| Crystal | Symmetry | System | Functional | Remark | Result | expt. |
|---|---|---|---|---|---|---|
| rhombohedral Cd$_{3}$Zn$_{2}$Se$_{2}$Te$_{3}$ (11$\bar{2}$0) | R3m | 8.7-Å-thick slab | BEEF-vdW | doubtful: it includes the strain energy of another functional's geometry | surface energy 0.26 J/m2 | - |
| orthorhombic K$_{2}$TlCl$_{3}$ (001) | Immm | 20.0-Å-thick slab | rVV10+SOC | - | theoretical band gap 3.23 eV | - |
| Ga$_{4}$Te$_{2}$SeS | - | nanosheet | r²SCAN | - | electron affinity 3.86 eV | - |
| monoclinic InGa$_{3}$P$_{2}$As$_{2}$ (010) | Cm | 4.0-Å-thick slab | PET-OMAD-S (machine-learned potential) | - | surface energy 0.60 J/m2 | - |
| triclinic La$_{6}$GeAs$_{3}$S$_{2}$ | P$\bar{1}$ | Si at the As position (Si$_\text{As}$) (site 2 of 2), sublattice concentration 1/9 | HSE | doubtful: it includes the strain energy of another functional's geometry | substitution energy 2.34 eV | - |
| rhombohedral MgPtO$_{3}$ | R3c | In at the Mg position (In$_\text{Mg}$), sublattice concentration 1/8 | GGA-PBEsol | doubtful | net spin moment of the cell 0.354 μB; largest spin moment on one atom 0.033 μB | - |
| orthorhombic NiMoO$_{4}$ (110) | Cmcm | 9.4-Å-thick slab | GGA-PBEsol | - | surface energy 2.13 J/m2 | - |
| Ti4Ir3 | P63/m | (0001) surface, 11.0 Å film | HSE12s | - | work function 4.38 eV | - |
| monoclinic AlNbO4 | C2/m | (110) surface, 3.6 Å film | HSE | - | theoretical band gap 5.46 eV | - |
| tetragonal WOI$_{3}$ | P4$_{2}$/mnm | neutral Cu at an interstitial site (Cu$_\text{i}$), supercell size: 40 atoms | r2SCAN+rVV10 | doubtful | largest spin moment on one atom 0.603 μB | - |
| tetragonal Rh$_{3}$Ni | I4/mmm | neutral Ni-site vacancy (V$_\text{Ni}$), Rh-rich environment, 32 atoms per supercell | r²SCAN | - | formation energy 1.59 eV | - |
| Li2TlBiCl6 | R-3 | Zn substituting for Li, 1 in 6 | SOGGA | doubtful: it includes the strain energy of another functional's geometry | substitution energy 3.20 eV | - |
| tetragonal Sr$_{2}$Pt$_{4}$Zn$_{3}$Al | P$\bar{4}$m2 | Cu at the Pt position (Cu$_\text{Pt}$) (site 2 of 3), doped with 12.5% copper | vdW-DF3-opt2 | - | density of states within about 0.4 eV of the Fermi level 0.394 states/eV per atom | - |
| orthorhombic InAl$_{3}$PAs$_{3}$ | Pmm2 | Pb at the In position (Pb$_\text{In}$), sublattice concentration 1/4 | MACE-MPA-0 (machine-learned potential) | - | substitution energy 1.09 eV | - |
| monoclinic Al$_{6}$AsP$_{5}$ | Cm | - | GGA-PBEsol | - | bulk modulus 84 GPa | - |
| cubic Cr$_{23}$C$_{6}$ | Fm$\bar{3}$m | N at the C position (N$_\text{C}$), sublattice concentration 1/6 | r²SCAN | - | lattice constant a 10.47 Å; mean distance from the doped site to its 8 nearest neighbours 2.078 Å; change in volume per atom -0.265 % | - |
| orthorhombic La$_{4}$PtNi$_{3}$ | Pmm2 | - | PET-OMat-S (machine-learned potential) | - | bulk modulus 60 GPa | - |
| monoclinic HfTaNbWC$_{4}$ | Cm | - | vdW-DF2 | - | formation energy -0.51 eV/atom | - |
| tetragonal ScMo$_{2}$In$_{4}$ | I4/mmm | - | HSE | - | volume 19.9 Å³/atom | - |
| monoclinic Ta$_{2}$TeSe$_{2}$ | Pm | - | GGA-PBEsol | - | mean distance from Se to its 3 nearest neighbours 2.600 Å; mean distance from Te to its 3 nearest neighbours 2.786 Å | - |
| BaAl2S4 | I422 | (100) surface, 3.8 Å film | r²SCAN | - | theoretical band gap 3.48 eV | bulk BaAl2S4 (cubic, Pa-3): band gap 4.1 eV |
| tetragonal OsO$_{2}$Cl$_{2}$ | I4/mmm | nanosheet, 2L | HISS | doubtful | largest spin moment on one atom 0.533 μB | - |
| LuVO$_{3}$ perovskite (100) | - | 8.3-Å-thick slab | GGA-PBEsol | - | net magnetic moment 0.40 μB/atom | - |
| tetragonal Ba$_{2}$In$_{5}$Al$_{3}$ | P$\bar{4}$m2 | neutral Al-site vacancy (V$_\text{Al}$) (4-fold site), supercell size: 30 atoms | MVS | - | density of states within about 0.4 eV of the Fermi level 0.252 states/eV per atom | - |